Computed values

Si–N bond-breaking reaction of Si(NH$_{2}$)(OH)$_{2}$-N(SiH$_{3}$)$_{2}$ (a cluster representing silicon nitride) with HF and H$_{3}$PO$_{4}$ in water, explicit solvation by 3 extra waters, 1 molar etchant in preassociated form, associative channel by r2SCAN-D4/SMD//B3LYP-D4 (remark: this method missed its lab check; probably overstates the barrier, as another protonated group would leave first; ωB97M-V's Si-N barriers are far below those from measured etch rates) -> Gibbs free energy barrier at 25 °C (largest rise from the reactants or any preceding minimum) 20.7 kJ mol⁻¹, decadic logarithm of the Eyring–Polanyi rate per bond in s⁻¹ at 25 °C with the pre-formed etchant complex at 1 mol dm⁻³ 9.2
cubic WN (space group Pm-3m), Cl interstitial, minimum-energy configuration, Cl_N plus kicked-out N, Cl coordination 4 W + 8 N, off-lattice host N, Cl$_{2}$(g) as the Cl reservoir by PBEsol on rescaled r2SCAN geometries (remark: not checked against measurements; the lowest interstitial has a host atom off its site, which may take a high barrier to reach; in the undisturbed crystal it would dissolve less, bind to vacancies much more strongly and perhaps move faster) -> heat of solution without zero-point correction 2.98 eV, impurity solution energy after r2SCAN zero-point correction 3.03 eV
pristine anatase TiO$_{2}$(101), C atom (bonded to 2 O and C) of intact adsorbed acetic acid, surface coverage 0.86 nm⁻² by r2SCAN on r2SCAN+rVV10 geometries (remark: less sure, as electrons probably drifted into a level that the hole pulls down) -> final-state Bader charge of C, including the core-hole charge 0.50 e, extra electrons in the adsorbate's Bader volumes with the core hole relative to the ground state (overestimate of charge transfer) 0.24
clean TiN(100) slab, N atom (in C4H12HfN2; bonded to 2 C and Hf, and to Ti of the surface) of the adsorbed product of the step Hf(NMe2)3* → Hf(NMe2)2* + NMe2* (earlier: Hf(NMe2)4 dissociates at its bond to NMe2), surface coverage 0.86 nm⁻² by RPBE ΔSCF on r2SCAN+rVV10 geometries (remark: not checked against measurements; the program warned about the relaxation's electronic state; the product may have lower forms) -> N 1s core-level shift relative to N bonded to 2 C and Hf in gas-phase Hf(NMe2)4 (adsorbate-free surface's work function added) -1.38 eV
orthorhombic HfO$_{2}$ (space group Pca2$_{1}$), La on the Hf site adjacent to Ta on the Hf site, charge -1, spin 1/2, about C1 symmetry, nucleus: Hf with 7 O at 2.03 to 2.27 Å, 3.43 Å from the atom with the most spin by PBEsol on HSE06 geometries (remark: hardly checked against measurements for such a metal; the electron may be partly the host's own; the isotropic part lacks core polarization) -> isotropic hyperfine coupling constant of ¹⁷⁷Hf 7.28 MHz, axial part (A∥ − A$_{iso}$)/2 of the ¹⁷⁷Hf hyperfine tensor 0.22 MHz
3C-SiC, Fe on the Si site, 3C polytype, charge +2, spin 1, about Td symmetry, nucleus: Si with 4 C at 1.88 to 1.89 Å, 4.37 Å from the atom with the most spin, mean of 6 alike by DD-PBE0 on HSE06 geometries (remark: may be spin-contaminated) -> atomic spin population (Voronoi partitioning) 0.000 electrons
Nb(110) (clean surface), ordered monolayer of the phosphonic acid C6H7O3P (R-PO(OH)2 → RPO3H* + ½ H2, R = phenyl) by BEEF-vdW on rev-vdW-DF2 geometries (remark: not checked against measurements; a small difference, which magnifies errors; at one density or more, a ring has leant over, and binds through its carbons; at one density or more, a proton has passed between the heads, so the equation gives their average form) -> energy change per molecule added on taking the packing density from 3.72 to 4.34 per nm² (negative if energy is released) -2.9 eV
wz-ZnO with a cation-site Cd concentration of 8.33%, (0001) growth plane, -1% biaxial strain, disorder represented by a single quasi-random Zn$_{44}$Cd$_{4}$O$_{48}$ supercell by r²SCAN (remark: not checked against measurements) -> squared thickness-mode coupling factor k_t² 6.6 %